Calculated properties

- InGeSiAs (Cc): r²SCAN volume per atom 25 Å^3/atom
- BeSiN2 (beryllium silicon nitride) (P2_12_12_1): r²SCAN, without spin-orbit coupling, over all directions electron band mass 0.57 m0